Calculated properties

amorphous SiO2 with 4.1 OH per nm², band of the Si-O stretch of OH bonded to Si (mixed with the bend of OH bonded to Si; Si-O stretch of O bonded to Hf and Si; the higher in wavenumber of 2 such; 2 modes per cell) at the reacting site before the step O-H* + (O)2Hf(C5H5)(NMe2)* → (O)3Hf(C5H5)* + HNMe2 (earlier: HfCp(NMe2)3 binds at O-H and loses NMe2 as HNMe2, then the grafted group loses NMe2 as HNMe2 to another O-H), 1.5 nm² cell; r2SCAN+rVV10 (remark: one small patch, and a learned potential made the glass); mean bond length ⟨r⟩ of the stretching bonds: 1.602 angstrom; Cartesian spring constant between the bonded atoms along the internuclear axis: 30.7 eV/Å²; assigned motion's contribution to the vibrational band: 36 %
Cl-covered InP(110) at a coverage of 4.1 Cl atoms/nm², starting from the clean surface, reaction 1/2 Cl2(g) → Cl(surface), surface area of 1.47 nm² per cell; rev-vdW-DF2//r2SCAN+rVV10 (remark: r2SCAN+rVV10 missed its lab check on metals; a rebuilt layer, which a real surface needn't reach); average reaction energy from 2.7 per nm² to this coverage: -1.80 eV
dimerized Si(100) (2×1) with a monolayer of Cl, one on each dimer atom, C atom (in C4H11N; bonded to 3 H and C; one of 3 alike) of reacted tBuNH2 (bonded to the surface, from which Cl came loose), surface coverage 0.85 nm⁻²; r2SCAN ΔSCF on r2SCAN+rVV10 geometries (remark: other products may be lower); C 1s BE (vs. E_vac of the adsorbate-free surface, one-point calibration to experiment): 290.33 eV
uncovered (111) face of iridium, band of the skeletal bend at CH bonded to two C and Pt (mixed with the skeletal bend at C bonded to three C; the higher in wavenumber of 2 such; one mode per cell) at the reacting site after the step Pt(MeCp)Me3 → Pt(MeCp)Me2* + Me*, in-plane cell area of 1.0 nm²; rev-vdW-DF2 (remark: such values missed their lab check in r2SCAN+rVV10; other bonds also changed, which the equation doesn't show; the product may have lower forms); harm. freq.: 564 cm-1
wurtzite GaN (space group P63mc), K substituting for Ga, q = 0, S = 1, approx. Cs point group; PBEsol on HSE06 geometries; total gallium spin population: 0.00 electrons; total potassium spin population: 0.08 electrons; total nitrogen spin population: 1.92 electrons
non-crystalline In–Ga–Zn oxide with [In]:[Ga]:[Zn] = 1:1:4, O atom (bonded to 1 In and 3 Zn; 3.43 Å from the defect) at an O vacancy holding one H (charge -1; as H on metal; the missing O was bonded to 1 Ga and 2 Zn; nearest metals Ga at 1.6 Å, Zn at 1.7 Å, Zn at 2.3 Å, Zn at 3.1 Å and Zn at 3.2 Å); r2SCAN (remark: not checked against measurements; a learned potential made the glass; metals trap two of the electrons, and in HSE06 such forms are almost never as stable as charge +1; without the cell's charged background, about 0.2 eV higher per unit of positive charge; with the core hole its sign may differ); initial-state O 1s core-level shift (CLS) from the mean O binding energy in the defect-free film: -0.60 eV; initial-state chemical shift of the O 1s XPS binding energy from the same atom's defect-free value: 0.01 eV
β-Ga2O3 (space group C2/m), N on O's site next to Si on Ga's site, charge 0, at a 4-fold site of O and a 4-fold site of Ga, Cs symmetry, local vibrational mode: the 4th highest of 4; r2SCAN (remark: may lie within the host's longitudinal optical band); kinetic energy distribution (KED) fraction for the most strongly contributing of 3 O atoms located 1.67 Å from the defect Si: 0.33; proportion of the vibrational mode's kinetic energy carried by an O neighbour 1.67 Å away from the Si of the defect (2nd greatest share of 3 such neighbours): 0.30; kinetic energy distribution (KED) fraction for the Si atom in the defect: 0.13; kinetic energy distribution (KED) fraction for the N atom in the defect: 0.03; KE(O)/KE(mode) for O at 1.67 Å from defect Si (3rd highest ratio of 3 such atoms): 0.02
OH-covered monoclinic HfO2(-111) (2.3 terminal OH nm⁻², 2.3 bridging OH nm⁻²), band of the antisymmetric Mo-O stretch of O bonded to Hf and Mo (2 modes per cell) at the reacting site before the step O-H* + O-MoO2Cl* → (O)2MoO2* + HCl (earlier: MoO2Cl2 binds at O-H and loses Cl as HCl), in-plane cell area of 1.3 nm²; PBEsol (remark: other bonds also changed, which the equation doesn't show); mean bond length ⟨r⟩ of the stretching bonds: 1.777 angstrom
initially bare ZrN(100), after adsorbing 9.5 F per nm², 0.84 nm² cell; r2SCAN+rVV10 (remark: a rebuilt layer, which a real surface needn't reach; its electronic state is in doubt); mean atoms-in-molecules (AIM) charge by Bader partitioning for added F with Zr coordination number 2: -0.75 e; average F-Zr distance for added F with 2 bonded Zr neighbors: 2.107 angstrom
non-crystalline In–Ga–Zn oxide with [In]:[Ga]:[Zn] = 2:1:3, In atom (with a share of the trapped electrons; neighbours O at 2.10, 2.10 and 2.14 Å; nearest metal Zn at 2.59 Å; 3.96 Å from the defect) at interstitial H (charge -1; as a hydroxyl; nearest metals Zn at 2.6 Å, Zn at 2.6 Å, In at 2.6 Å, In at 2.8 Å and In at 2.8 Å); HSE06 on r2SCAN geometries (remark: such values missed their lab check, which had only other elements; a learned potential made the glass; it may ionize in a larger cell; metals trap two of the electrons, and in HSE06 such forms are almost never as stable as charge +1; includes a lasting rearrangement of the glass); ¹¹⁵In quadrupolar coupling constant C_Q: -295 MHz; electric-field-gradient (EFG) asymmetry η: 0.79
amorphous In2O3, O atom (bonded to 3 In; 2.68 Å from the defect) at an O vacancy holding two H (charge 0; as two H on metals; the missing O was bonded to 4 In; nearest metals In at 2.1 Å, In at 2.2 Å, In at 2.4 Å, In at 2.9 Å and In at 3.9 Å); HSE06 on r2SCAN geometries (remark: such values missed their lab check; a learned potential made the glass); ¹⁷O quadrupolar coupling constant C_Q: 5.68 MHz
am-Ta2O5 with a surface OH concentration of 4.7 per nm², O atom (in C6H15O3Ti; bonded to H and Ti; accepting an H bond from O, donating an H bond to O) of the adsorbed product of the step O-Ti(OiPr)3* + H2O → O-Ti(OH)(OiPr)2* + iPrOH (earlier: Ti(OiPr)4 binds at O-H and loses OiPr as iPrOH), surface coverage 0.79 nm⁻²; HSE06 ΔSCF on r2SCAN+rVV10 geometries (remark: not checked against measurements; one small patch, and a learned potential made the glass; the surface is metastable, as it has a lower form; the product may have lower forms); O 1s core-level shift with respect to O bound to 2 H atoms in gaseous H2O: -4.51 eV